Calculated properties

When gaseous Al(NCO)3 (name: tris(isocyanato)aluminium) is calculated with G0W0@ωB97X-D3(BJ)//ωB97X-D3(BJ), the IE of occupied level 1, numbered from the top with degenerate levels merged is 11.4 eV.

We ran G0W0@ωB97X-D3(BJ)//ωB97X-D3(BJ) on gaseous Co(tmeda) (name: (tetramethylethylenediamine)cobalt) (remark: not checked against measurements; a ground state's spin is unsure) and found that its IE of occupied level 1, numbered from the top with degenerate levels merged is 4.6 eV, its IE of occupied level 2, numbered from the top with degenerate levels merged is 4.8 eV, its IE of occupied level 3, numbered from the top with degenerate levels merged is 5.3 eV, its IE of occupied level 4, numbered from the top with degenerate levels merged is 5.5 eV, its IE of occupied level 5, numbered from the top with degenerate levels merged is 6.9 eV and its IE of occupied level 6, numbered from the top with degenerate levels merged is 6.9 eV.